DFT results

Calculations on an O atom (bonded to 1 In, 1 Ga and 2 Zn; 3.07 Å from the defect) at an O vacancy (charge +2; the missing O was bonded to 1 In, 2 Ga and 1 Zn; nearest metals Ga at 2.3 Å, In at 2.4 Å, Ga at 2.5 Å, Ga at 2.8 Å and Zn at 2.9 Å) in glassy InGaZnO4 with DFT-r2SCAN (remark: not checked against measurements; a learned potential made the glass; without the cell's charged background, about 0.2 eV higher per unit of positive charge; with the core hole its sign may differ) yield an initial-state O 1s binding-energy shift (relative to its element's mean in the defect-free film) of 0.81 eV and an initial-state O 1s binding-energy shift (relative to the same atom without the defect) of 0.22 eV. Calculations on an O atom (bonded to 2 In, 1 Ga and 1 Zn; to 2 In and 1 Ga without the defect; 2.13 Å from the defect) at an O vacancy (charge 0; the missing O was bonded to 3 In and 1 Ga; nearest metals In at 1.5 Å, In at 1.9 Å, Ga at 2.4 Å, In at 2.8 Å and Zn at 3.2 Å) in amorphous In-Ga-Zn-O (In:Ga:Zn = 2:1:1) with DFT-r2SCAN (remark: not checked against measurements; a learned potential made the glass; includes a lasting rearrangement of the glass; with the core hole its sign may differ) yield an initial-state O 1s binding-energy shift (relative to its element's mean in the defect-free film) of 0.35 eV and an initial-state O 1s binding-energy shift (relative to the same atom without the defect) of 0.41 eV.